Computed values

PBEsol on HSE06 geometries run on monoclinic hafnium oxide (P2_1/c), S on the O site adjacent to Sc on the Hf site (S_O–Sc_Hf), charge 0, spin 1/2, on the O site with 3 Hf at a mean 2.08 Å, about C1 symmetry, nucleus: Hf with 6 O at 2.07 to 2.19 Å and 1 S at 2.44 Å, 2.44 Å from the atom with the most spin (remark: this charge is never the stable one) finished: Voronoi spin population of the atom = 0.002 electrons